DFT results

Crystal, System, Method, Remark, Energy change on moving the solute from a substitutional site in bulk Al3Sc to the segregation site [eV]
W substituting for Sc at the Σ5 (310)[001] symmetric tilt grain boundary in L1_2-Al3Sc, "replacing Sc at the most compressed boundary site, coverage of one solute atom per 1.06 nm²", DFT-r2SCAN, not checked against measurements, -0.21